Computed values

ωB97X-D3(BJ) gives the transition state for the gas-phase ligand-exchange reaction WCl6 + Al(CH3)3 → W(CH3)Cl5 + Al(CH3)2Cl (singlet path) an imaginary frequency ν‡ (absolute value) of 120 1/cm and a Hirshfeld charge of the first reactant fragment of 0.19 e. ωB97X-D3(BJ) predicts that the gas-phase protolysis transition state [TiCl4···(CH3)3CNH2]‡ leading to Ti((CH3)3CNH)Cl3 + HCl (singlet path) has an imaginary frequency ν‡ (absolute value) of 690 1/cm and a Hirshfeld charge of the first reactant fragment of -0.18 e. ωB97X-D3(BJ) gives the transition state of the gas-phase ligand exchange WH2Cp2 + AlCl3 → WHCp2Cl + AlHCl2 (singlet path) an imaginary frequency ν‡ (absolute value) of 342 1/cm, a r(W–Al) for the extra bond linking the two reactants of 3.48 Å, a Mayer bond order for the additional inter-reactant W-Al bond of 0.18 and a Hirshfeld charge of the first reactant fragment of 0.44 e. ωB97X-D3(BJ) gives the first-order saddle point along the gas-phase silylation pathway from Pt(CH3)2(CO)2 + SiH4 to Pt(SiH3)(CH3)(CO)2 + CH4 (singlet path, step 2 of 2) an imaginary frequency ν‡ (absolute value) of 1017 1/cm, a r(Pt–H) for the extra bond linking the two reactants of 1.60 Å, a Mayer bond order for the additional inter-reactant Pt-H bond of 0.57, a r(C–Si) for the extra bond linking the two reactants of 2.90 Å, a Mayer bond order for the additional inter-reactant C-Si bond of 0.16 and a Hirshfeld charge of the first reactant fragment of 0.16 e. ωB97X-D3(BJ) predicts that the transition state for the gas-phase protolysis reaction SiH2I2 + HCOOH → SiH2IOCHO + HI (singlet path) has an imaginary frequency ν‡ (absolute value) of 102 1/cm and a Hirshfeld charge of the first reactant fragment of -0.27 e. ωB97X-D3(BJ) gives the transition structure for the gas-phase conversion of WF6 and HOSiH2OSiH2OH into W(OSiH2OSiH2OH)F5 and HF (singlet path; second reactant: a molecular model of a pair of neighbouring silanols; surface modeled: silica) an imaginary frequency ν‡ (absolute value) of 361 1/cm and a Hirshfeld charge of the first reactant fragment of -0.02 e. ωB97X-V predicts that the transition structure for the gas-phase addition of MoOCl4 to the CH2SiH2CH2SiH2 ring to form MoO(CH2SiH2CH2SiH2Cl)Cl3 (singlet path; second reactant: a molecular model of a carbosilane ring of two Si; surface modeled: a low-k organosilicate) has an imaginary frequency ν‡ (absolute value) of 225 1/cm and a Hirshfeld charge of the first reactant fragment of -0.06 e. ωB97X-D3(BJ) gives the transition state of the gas-phase ligand exchange Al(CH3CH(CH3)O)(CH3)2 + Si2H6 → AlH(CH3)2 + CH3CH(CH3)OSiH2SiH3 (singlet path) an imaginary frequency ν‡ (absolute value) of 128 1/cm, a r(Al–Si) for the extra bond linking the two reactants of 2.78 Å, a Mayer bond order for the additional inter-reactant Al-Si bond of 0.17 and a Hirshfeld charge of the first reactant fragment of 0.09 e. ωB97X-D3(BJ) gives the transition state of the gas-phase protolysis Mo(CH2CHCH2)Cp(CO)2 + HI → MoCpI(CO)2 + CH3CHCH2 (singlet path) an imaginary frequency ν‡ (absolute value) of 1136 1/cm, a r(Mo–H) for the extra bond linking the two reactants of 2.23 Å, a Mayer bond order for the additional inter-reactant Mo-H bond of 0.16 and a Hirshfeld charge of the first reactant fragment of 0.37 e. ωB97X-D3(BJ) gives the transition state of the gas-phase ligand exchange RhCl(PF3)2 + Si2H6 → RhH(PF3)2 + SiH3SiH2Cl (singlet path) an imaginary frequency ν‡ (absolute value) of 70 1/cm, a r(Rh–Si) for the extra bond linking the two reactants of 2.47 Å, a Mayer bond order for the additional inter-reactant Rh-Si bond of 0.56, a r(P–H) for the extra bond linking the two reactants of 2.33 Å, a Mayer bond order for the additional inter-reactant P-H bond of 0.12 and a Hirshfeld charge of the first reactant fragment of 0.08 e. ωB97X-D3(BJ) gives the transition state of the gas-phase ligand exchange Ru(CH3)Cp(CO)2 + BH3 → RuHCp(CO)2 + BH2CH3 (singlet path) an imaginary frequency ν‡ (absolute value) of 242 1/cm, a r(Ru–B) for the extra bond linking the two reactants of 2.73 Å, a Mayer bond order for the additional inter-reactant Ru-B bond of 0.15 and a Hirshfeld charge of the first reactant fragment of 0.47 e. ωB97X-D3(BJ) gives the transition state of the gas-phase reaction Ru(chd)(CO)2 + Si(CH3)(OSiH3)3 → Ru(Si(OSiH3)3)(CH3)(chd)(CO)2 (singlet path; second reactant: a molecular model of a methyl; surface modeled: a low-k organosilicate; chd: 1,3-cyclohexadiene) an imaginary frequency ν‡ (absolute value) of 172 1/cm and a Hirshfeld charge of the first reactant fragment of 0.10 e. ωB97X-D3(BJ) gives the transition state of the gas-phase reaction Hf(CH3O)(MeCp)2(CH3) + HOSiH2OSiH2OH → Hf(OSiH2OSiH2OH)(CH3O)(MeCp)2 + CH4 (singlet path; second reactant: a molecular model of a pair of neighbouring silanols; surface modeled: silica) an imaginary frequency ν‡ (absolute value) of 364 1/cm, a r(Hf–H) for the extra bond linking the two reactants of 2.23 Å, a Mayer bond order for the additional inter-reactant Hf-H bond of 0.15 and a Hirshfeld charge of the first reactant fragment of 0.15 e. ωB97X-D3(BJ) predicts that the transition state for the gas-phase protolysis reaction SiH(CH3)3 + HCOOH → SiH(CH3)2(OCHO) + CH4 (singlet path) has an imaginary frequency ν‡ (absolute value) of 1196 1/cm and a Hirshfeld charge of the first reactant fragment of 0.09 e. ωB97X-D3(BJ) gives the ZrCl4 + H → ZrCl3 + HCl abstraction transition state in the gas phase (doublet path) an imaginary frequency ν‡ (absolute value) of 390 1/cm, a r(Zr–H) for the extra bond linking the two reactants of 2.33 Å, a Mayer bond order for the additional inter-reactant Zr-H bond of 0.21, a Hirshfeld charge of the first reactant fragment of -0.11 e and an excess of spin-up over spin-down electrons on the first reactant's atoms of 0.93. ωB97X-D3(BJ) predicts that the transition state of the gas-phase reaction MoCl5 + SiF(OH)(OSiH3)2 → Mo(OSiF(OSiH3)2)Cl4 + HCl (doublet path; second reactant: a molecular model of a silanol beside a fluoride; surface modeled: silica) has an imaginary frequency ν‡ (absolute value) of 953 1/cm, a Hirshfeld charge of the first reactant fragment of 0.11 e and an excess of spin-up over spin-down electrons on the first reactant's atoms of 0.99. ωB97X-D3(BJ) predicts that the transition structure for the gas-phase addition of HCl to the NHSiH2NHSiH2 ring to form NH2SiH2NHSiH2Cl (singlet path; second reactant: a molecular model of a silazane ring of two Si; surface modeled: silicon nitride) has an imaginary frequency ν‡ (absolute value) of 69 1/cm, a r(Cl–Si) for the extra bond linking the two reactants of 3.08 Å, a Mayer bond order for the additional inter-reactant Cl-Si bond of 0.18 and a Hirshfeld charge of the first reactant fragment of -0.37 e. ωB97X-D3(BJ) predicts that the transition state for the gas-phase protolysis reaction Co(CH2CHCH2)(CO)3 + CH3OH → Co(CH3O)(CO)3 + CH3CHCH2 (triplet path) has an imaginary frequency ν‡ (absolute value) of 978 1/cm, a Hirshfeld charge of the first reactant fragment of 0.04 e and an excess of spin-up over spin-down electrons on the first reactant's atoms of 1.90. ωB97X-D3(BJ) predicts that the transition state of the gas-phase ligand exchange RhH(CO)4 + SiH2Cl2 → RhCl(CO)4 + SiH3Cl (singlet path) has an imaginary frequency ν‡ (absolute value) of 91 1/cm, a r(Rh–Si) for the extra bond linking the two reactants of 3.10 Å, a Mayer bond order for the additional inter-reactant Rh-Si bond of 0.12 and a Hirshfeld charge of the first reactant fragment of 0.57 e. ωB97X-D3(BJ) predicts that the transition structure for the gas-phase conversion of HfI4 and Si(OSiH3)3 into HfI3 and SiI(OSiH3)3 (doublet path; second reactant: a molecular model of an E′ centre, which is a threefold Si with an unpaired electron; surface modeled: silica) (remark: another of the model's groups binds in the highest saddle, which may lie too low) has an imaginary frequency ν‡ (absolute value) of 426 1/cm, a r(Hf–O) for the extra bond linking the two reactants of 2.31 Å, a Mayer bond order for the additional inter-reactant Hf-O bond of 0.29, a r(Hf–Si) for the extra bond linking the two reactants of 3.42 Å, a Mayer bond order for the additional inter-reactant Hf-Si bond of 0.18 and a Hirshfeld charge of the first reactant fragment of -0.07 e. ωB97X-D3(BJ) gives the transition state of the gas-phase oxidative addition Ir(MeCp) + HI → IrH(MeCp)I (triplet path) an imaginary frequency ν‡ (absolute value) of 787 1/cm, a Hirshfeld charge of the first reactant fragment of -0.20 e and an excess of spin-up over spin-down electrons on the first reactant's atoms of 1.77. ωB97X-D3(BJ) predicts that the transition state of the gas-phase silylation SiH(CH3)3 + Si2H6 → CH3Si(CH3)2SiH3 + SiH4 (singlet path) has an imaginary frequency ν‡ (absolute value) of 354 1/cm, a Si-Si bond length for the extra bond linking the two reactants of 2.57 Å, a Mayer bond index of the additional Si–Si bond between the reactant fragments of 0.43 and a Hirshfeld charge of the first reactant fragment of 0.05 e. ωB97X-D3(BJ) gives the transition state of the gas-phase reaction MoOCl4 + Si(OOH)(OSiH3)3 → Mo(OOSi(OSiH3)3)(OH)Cl4 (singlet path; second reactant: a molecular model of a hydroperoxide; surface modeled: silica) (remark: another of the model's groups binds in the highest saddle, which may lie too low) an imaginary frequency ν‡ (absolute value) of 1443 1/cm, a r(Mo–O) for the extra bond linking the two reactants of 2.18 Å, a Mayer bond order for the additional inter-reactant Mo-O bond of 0.36 and a Hirshfeld charge of the first reactant fragment of -0.06 e. ωB97X-D3(BJ) predicts that the transition state for the gas-phase protolysis reaction Ga(CH3)3 + N2H4 → Ga(NH2NH)(CH3)2 + CH4 (singlet path) has an imaginary frequency ν‡ (absolute value) of 1550 1/cm, a r(Ga–H) for the extra bond linking the two reactants of 1.86 Å, a Mayer bond order for the additional inter-reactant Ga-H bond of 0.15 and a Hirshfeld charge of the first reactant fragment of 0.01 e. ωB97X-D3(BJ) gives the transition state of the gas-phase reaction HF + SiH(OSiH3)3 → H2 + SiF(OSiH3)3 (singlet path; second reactant: a molecular model of a hydride; surface modeled: silica) an imaginary frequency ν‡ (absolute value) of 944 1/cm, a r(H–Si) for the extra bond linking the two reactants of 1.79 Å, a Mayer bond order for the additional inter-reactant H-Si bond of 0.21 and a Hirshfeld charge of the first reactant fragment of -0.07 e. ωB97X-D3(BJ) gives the transition state of the gas-phase ligand exchange Pt(CH3)2(cod) + SiH2Cl2 → Pt(CH3)(cod)Cl + SiH2ClCH3 (singlet path; cod: 1,5-cyclooctadiene) an imaginary frequency ν‡ (absolute value) of 60 1/cm, a r(Pt–Si) for the extra bond linking the two reactants of 2.97 Å, a Mayer bond order for the additional inter-reactant Pt-Si bond of 0.12 and a Hirshfeld charge of the first reactant fragment of 0.54 e. ωB97X-D3(BJ) predicts that the transition state of the gas-phase abstraction Ru(CH2CHCHCH2)(PhEt) + CH3 → Ru(cyclo[C(CH2CH2)CHCHCHCHCH])(CH2CHCHCH2) + CH4 (doublet path; PhEt: ethylbenzene) has an imaginary frequency ν‡ (absolute value) of 1869 1/cm, a Hirshfeld charge of the first reactant fragment of 0.02 e and an excess of spin-up over spin-down electrons on the first reactant's atoms of 0.51. ωB97X-D3(BJ) predicts that the transition state of the gas-phase abstraction Ru(dmpd)2 + CH3 → Ru(CH3C(CH2)CHC(CH2)CH2)(dmpd) + CH4 (doublet path; dmpd: 2,4-dimethylpentadienyl) has an imaginary frequency ν‡ (absolute value) of 1722 1/cm, a Hirshfeld charge of the first reactant fragment of 0.01 e and an excess of spin-up over spin-down electrons on the first reactant's atoms of 0.47. ωB97X-D3(BJ) predicts that the first-order saddle point along the gas-phase silylation pathway from HfI4 + Si2H6 to Hf(SiH3)I3 + SiH3I (singlet path) has an imaginary frequency ν‡ (absolute value) of 136 1/cm, a r(Hf–Si) for the extra bond linking the two reactants of 2.82 Å, a Mayer bond order for the additional inter-reactant Hf-Si bond of 0.36, a r(Hf-H) for the shorter additional inter-reactant bond of 2.16 Å, a MBO(Hf–H) for the shorter additional inter-reactant bond of 0.21 and a Hf–H bond length for the longer additional bond between the two reactants of 2.57 Å. ωB97X-D3(BJ) predicts that the transition state of the gas-phase protolysis NiCp2 + HI → NiCpI + CpH (triplet path) has an imaginary frequency ν‡ (absolute value) of 74 1/cm, a Hirshfeld charge of the first reactant fragment of 0.00 e and an excess of spin-up over spin-down electrons on the first reactant's atoms of 1.97. ωB97X-D3(BJ) gives the transition structure for the gas-phase conversion of Si(CH3)3(OCH3) and HOSiH2OSiH2OH into Si(CH3)3(OSiH2OSiH2OH) and CH3OH (singlet path; second reactant: a molecular model of a pair of neighbouring silanols; surface modeled: silica) an imaginary frequency ν‡ (absolute value) of 276 1/cm and a Hirshfeld charge of the first reactant fragment of 0.17 e. ωB97X-D3(BJ) gives the transition state for the gas-phase addition reaction WO2Cl2 + HI → WO(OH)Cl2I (singlet path) an imaginary frequency ν‡ (absolute value) of 1156 1/cm and a Hirshfeld charge of the first reactant fragment of 0.08 e.